Calculated properties

With r2SCAN molecular dynamics, we obtain for a recoil event initiated on the arsenic sublattice of AlAs (aluminium arsenide) (F-43m, #216) (PKA bonded to 4 Al, 144-atom supercell, T = 0 K, recoil about 3° off [100] and 52° from the direction to a bonded neighbor, impact parameter 1.9 Å with the Al atom 4.3 Å ahead) (remark: not checked against measurements; from the kinematics of one head-on collision with a free atom) a minimum H ion energy to give the threshold recoil (for any lasting damage) of 239 eV, a minimum He ion energy to give the threshold recoil (for any lasting damage) of 64.9 eV, a minimum B ion energy to give the threshold recoil (for any lasting damage) of 28.4 eV, a minimum F ion energy to give the threshold recoil (for any lasting damage) of 19.4 eV, a minimum Ar ion energy to give the threshold recoil (for any lasting damage) of 13.8 eV and a minimum As ion energy to give the threshold recoil (for any lasting damage) of 12.5 eV.
With ωB97M-V/SMD//B3LYP-D4 with 12 explicit outer waters, we obtain for the aqueous equilibrium [La(NO3)(H2O)7]²⁺ ⇌ [La(NO3)(OH)(H2O)6]⁺ + H⁺ (ligand, in any protonation state: nitrate) (remark: this method missed its lab check; the method's mean absolute error on like measurements is 1.6 log units) a pKa at 25 °C of 10.6 and a standard Gibbs energy of reaction at 25 °C of 60.3 kJ/mol.
Calculations on an ordered monolayer of the phosphonic acid C6H2F5O3P (R-PO(OH)2 → RPO3H* + ½ H2, R = pentafluorophenyl) on bare Al(111) with BEEF-vdW on rev-vdW-DF2 geometries (remark: this kind of calculation missed its lab check) yield a packing density with the lowest energy per molecule (out of 2.9, 3.63 and 4.15) of 3.63 molecules/nm².
With rev-vdW-DF2, we obtain for CH3OH(ads) → CH2OH(ads) + H(ads) on MeCp-covered Rh(211) (1.7 MeCp/nm²) (1.78 nm² surface supercell) (remark: the layer has a lower arrangement that the search missed) a C-H distance in the transition state (breaking bond) of 1.45 Å, a magnitude of the transition state's imaginary frequency (rigid slab) of 827 cm-1, a net Bader charge on the adsorbate in the transition state of -0.05 e and a zero-point correction to the forward barrier of -0.16 eV.
With LC-ωPBE-D3(BJ)/SMD//B3LYP-D4, we obtain for aqueous Si–N cleavage of the Si(NH2)F2-NHSiH3 cluster model of SiN_x with water as the reactant and NH3 as the promoter (3 extra explicit H2O, [etchant] = 1 M, associative pathway) (remark: this method missed its lab check; ωB97M-V's Si-N barriers are far below those from measured etch rates) a Gibbs energy barrier at 25 °C (largest rise from the reactants or any minimum reached first) of 43.2 kJ/mol and a log10 of the Eyring rate per bond in s⁻¹ (25 °C, 1 mol/L of etchant) of 5.2.
Calculations on the In–B complex (InGa–BGa) in GaN (gallium mononitride) (charge state 0, C1 symmetry) with r²SCAN (remark: the defect has a further local mode, which wasn't calculated) yield a mean distance from B to 3 N neighbours (for the defect's B) of 1.648 Å and a net spin moment of 0 μB.
With transition-state theory on r2SCAN+rVV10, we obtain for the etch step (*O)SiF3 + HF(g) + HF(g) → *OH + HF(g) + SiF4(g) (HF breaking the last Si-O back bond, with a second HF as the proton's relay; once the site has reacted with 2 HF) on amorphous SiO2 with a surface F coverage of 4.1 nm⁻² (reacting Si initially has nearest neighbors F at 1.56, 1.57 and 1.57 Å and O at 1.60 Å and loses its bond to the one at 1.60 Å, 1.45 nm² cell) (remark: this method missed its lab check on barriers; one patch of a glass that a learned potential made; one site of one small amorphous model; the surface is metastable, as it has a lower form) a log10 of the rate constant of crossing the barrier in s⁻¹ (from the adsorbed state, 25 °C) of -5.4, a log10 of the rate constant of crossing the barrier in s⁻¹ (from the adsorbed state, 250 °C) of 1.4 and a log10 of the rate constant of crossing the barrier in s⁻¹ (from the adsorbed state, 600 °C) of 5.0.
With transition-state theory on rev-vdW-DF2//r2SCAN+rVV10, we obtain for the etch step F2(g) → F (on the site's own Si and its neighbour Si) + F (on the site's own Si), with the surface's Si-Si parted (the first reaction of F2 near the Si-Si back bond of (*Si)(*SiF)SiF2; once the site has reacted with 1 F2) on Si(110), with one F on each top Si atom (1.25 nm² cell) (remark: r2SCAN+rVV10 missed its lab check on barriers; another bond may react more easily) a log10 of the rate of crossing the barrier in s⁻¹ (from the gas at 1 Torr, per free site, 25 °C) of 4.8, a log10 of the rate of crossing the barrier in s⁻¹ (from the gas at 1 Torr, per free site, 250 °C) of 4.3 and a log10 of the rate of crossing the barrier in s⁻¹ (from the gas at 1 Torr, per free site, 600 °C) of 4.1.
Calculations on the gas-phase dissociative electron attachment e⁻ + Co(CO)2(NO)(py) → Co(CO)(NO)(py)⁻ + CO (py: pyridine) with r2SCAN-D4//ωB97X-D3(BJ) (remark: not checked against measurements; the double hybrid and the other functionals disagree) yield a thermochemical threshold energy at 0 K of 0.34 eV.
With RPBE//r2SCAN+rVV10, we obtain for the etch reaction HfF4(s) + 4 CH3COOH(g) → Hf(CH3COO)4(g) + 4 HF(g) of bulk HfF4 (C2/c) (remark: only r2SCAN+rVV10 has a lab check's verdict) an overall reaction energy per atom removed of 1.89 eV.
With ωB97X-D3(BJ), we obtain for the WO(CH3O)Cl3···CH3OH precursor complex on the gas-phase protolysis pathway to WO(CH3O)2Cl2 + HCl (multiplicity = 1) an entropy at 298 K and 1 bar relative to the separated reactants of -161.6 J/(mol K) and a total Hirshfeld charge on the first reactant's atoms of -0.15 e.
Calculations on a Ga atom (bonded to 4 O at 1.80 to 1.88 Å) (the lower in coupling of 2 such) in amorphous Ga-Zn oxide (Ga:Zn = 1:1) (defect-free, quenched sample 7) with LAK on r2SCAN geometries (remark: such values missed their lab check; a learned potential made the glass) yield a quadrupole coupling C_Q of ⁷¹Ga of -19.2 MHz.
Calculations on the reaction Si-O + CH3OH → Si-OCH3 + H-O of one molecule with one Si-O bond in organosilicate glass (SiCOH) in porous form (methyl:Si = 2:3, cell formula Si27C18O45H54) (at a typical Si–O–Si linkage of 143°, breaking bond 1.61 Å, target Si bonded to 4 O, leaving O to 2 Si) with r2SCAN+rVV10 (remark: barely checked against measurements; the glass is a bond-switching model; probably about 0.2 eV too low, to judge by coupled cluster on molecules; the highest of 2 saddles) yield a transition-state energy (relative to the free gas and the empty glass) of 1.22 eV and an activation barrier (from the molecule's lowest state beside the bond) of 1.75 eV.
With r²SCAN, we obtain for O substituting for N at the Σ7 (21-30) twin boundary in WC-type TaN (area per solute atom of 0.90 nm²) (remark: not checked against measurements; the cut leaves faces that lie above the crystal's plain ones) a Rice-Wang change in the work of separation per solute atom (negative if embrittling) (solute left where the cleavage finds it) of 0.37 eV, a change in the work of separation per area (solute left where the cleavage finds it) of 0.07 J/m² and a free-surface segregation energy from a substitutional site in bulk TaN (negative if bound) (solute left where the cleavage finds it) of -0.99 eV.
Calculations on the gas-phase dissociative electron attachment e⁻ + Mg(NHMe)(NEtMe) → Mg(NEtMe)⁻ + NHMe with PBE0-D3(BJ)//ωB97X-D3(BJ) (remark: not checked against measurements) yield a thermochemical threshold energy at 0 K of 1.89 eV.
With CCSD(T)//ωB97X-D3(BJ), we obtain for gaseous Rh(NMe2)2 (name: bis(dimethylamido)rhodium) (remark: not checked against measurements) a vertical ionization energy of 7.09 eV.
Calculations on Bi-doped diamond (Fd-3m) with [Bi] = 5.5×10²¹ cm⁻³ (3.12 at.% on C sites) (without spin-orbit coupling, periodic arrangement of neutral dopant atoms, undoped bulk r2SCAN cell dimensions) with LAK on r2SCAN geometries (remark: not checked against measurements; its carriers are neither clearly free nor bound) yield a mean energy of the Bi s level in the conduction band (above the valence band edge) of 4.20 eV, a bottom of the Bi s level in the conduction band (above the valence band edge) of 3.82 eV, a top of the Bi s level in the conduction band (above the valence band edge) of 4.53 eV, a filling of the Bi s level in the conduction band of 35 % and a share on Bi of the Bi s level in the conduction band of 36 %.
With HSE06, we obtain for nitrogen vacancy near the interface of silicon (001) with Si2N2O (site in the amorphous Si2N2O film, 0.4 Å off interface 1, CN = 3 (Si)) (remark: one site in one model; one charge is only metastable; this method missed its lab check) a transition level above valence band of Si (+1/0) of 1.73 eV, a transition level below conduction band of Si (+1/0) of -0.60 eV, a transition level above valence band of amorphous Si2N2O (+1/0) of 3.24 eV, a transition level below conduction band of amorphous Si2N2O (+1/0) of 1.76 eV, a transition level above valence band of Si (+1/-1) of 1.36 eV and a transition level below conduction band of Si (+1/-1) of -0.23 eV.
With HSE06, we obtain for the Ga–Cl complex (GaAl–ClO) in corundum (aluminum(III) oxide) (energetically preferred configuration in each charge state) (remark: the supercell may bias an open shell's anisotropy; a charge isn't stable at this strain; not checked against measurements) a change in formation energy at a hydrostatic volume change of -1.5% (charge +2, Fermi level at the valence band top) of 408 meV and a change in formation energy at -2% biaxial strain in the (001) plane (charge +2, Fermi level at the valence band top) of 966 meV.
With r2SCAN+rVV10, we obtain for Y/F co-substituted tetragonal Hf0.5Zr0.5O2 of space group P42/nmc, with Y on 12.5% of cation sites and F on 6.25% of anion sites (0 GPa, Hf14Zr14Y4O60F4 quasirandom supercell, single configuration) an effective coordination number of O of 3.4, a mean bond length of O of 2.158 Å, an effective coordination number of F of 2.3 and a mean bond length of F of 2.144 Å.
Calculations on Cl on Se's site next to Li on Zn's site in zinc-blende ZnSe (F-43m) (charge 0, C3v symmetry) with HSE06 at r2SCAN's lattice yield a bond length Li-Cl (at the defect, 64-site cell, one k-point) of 2.515 Å.
Calculations on an isolated [100] wire in vacuum, 1.65 nm in diameter, of NbAs (niobium monoarsenide) (I41md, #109) (42-atom Nb21As21 repeat unit, axial transport at 300 K) with RPBE on rescaled r2SCAN geometries (remark: not checked against measurements; partly reconstructed from the ideal cut; its moments gain little, and may vanish with more k-points) yield a ballistic conductance of 7.02 G₀, a ballistic conductance per cross-sectional area of 0.250 ×10¹⁵ S/m², a ratio to the bulk's ballistic conductance per area of 4.67, a ratio to the bulk's conductivity (at the same constant relaxation time) of 1.58 and a share of the ballistic conductance in the majority spin channel of 52 %.
With r2SCAN+rVV10//rev-vdW-DF2, we obtain for HCHO(ads) → CH2(ads) + O(ads) on acetylacetonate-covered Mo(110) (2.3 ligands/nm²) (1.75 nm² cell, acac: acetylacetonate) (remark: the same calculation in rev-vdW-DF2 missed its lab check on clean surfaces' barriers; the layer has a lower arrangement that the search missed; any barrier to entering the layer is left out) an energy of the transition state relative to the gas-phase reactant of -1.93 eV.
With HSE06, we obtain for the S–N complex (SC–NC) in C (carbon) (Fd-3m, #227) (charge +2, spin 1/2, about C3v symmetry, nucleus: C with 4 C at 1.52 to 1.55 Å, 2.3 Å from the atom with the most spin, mean of 3 alike) a principal ¹³C hyperfine value (smallest in size) of 7.01 MHz, a principal ¹³C hyperfine value (middle in size) of 7.29 MHz, a principal ¹³C hyperfine value (largest in size) of 11.8 MHz and a core-polarization part of the isotropic ¹³C hyperfine coupling of -0.78 MHz.